* Ba1 Ir1 Mn1 O6 (P312, no. 149): r²SCAN mass per unit volume 6.15 g/cc, decomposition energy (negative if stable) -19 meV per atom, cohesive energy 5.06 eV/atom
* LuVO4 (P4/nbm): r²SCAN magnetic moment 0.00 Bohr magnetons per atom
* PtCd2Zn2 (Pn-3m): r²SCAN cell volume per atom 21.6 Å^3/atom
* As1 Cu1 H1 O4 (Pc, no. 7): r²SCAN magnetic moment 0.00 Bohr magnetons per atom
* B2 Nb2 Os1 (P4/mnc, no. 128): r²SCAN formation energy from the elements -0.67 eV/atom
* Mg3Ru (Pm-3m): r²SCAN magnetic moment 0.35 Bohr magnetons per atom
* Ag1 Cr1 Cs1 F6 (Imma, no. 74): a test of r2SCAN+rVV10's magnetic order (no splitting calculated) mean altermagnetic spin-splitting energy calculated with the HSE06 hybrid functional 0.000 eV
* LiMnCrCl6 (R3): r²SCAN formation energy from the elements -1.63 eV/atom